DFT results

At the rev-vdW-DF2 level, RhCl(CO)2 adsorbed on the Rh (100) facet (remark: some starts fell apart, so it may be short-lived) shows a shortest Rh(adsorbate)–Rh(surface) bond length of 2.71 Å, a shortest C–Rh bond length between adsorbate and surface of 1.92 Å, a shortest Cl–Rh bond length between adsorbate and surface of 2.39 Å, a longest Rh–C bond in the adsorbed species of 2.08 Å, a d_C–O of the adsorbed species of 1.18 Å and a d_Rh–Cl of the adsorbed species of 2.41 Å.
At the rev-vdW-DF2 level, RhCl3 adsorbed on Al/Rh-terminated RhAl(110) precovered with 15.8 Rh per nm² (1.01 nm² cell) (remark: the surface itself rearranges; it may split as it lands) shows a shortest Rh(adsorbate)–Rh(surface) bond length of 2.50 Å, a shortest Cl–Rh bond length between adsorbate and surface of 2.34 Å and a longest Rh–Cl bond in the adsorbed species of 2.49 Å.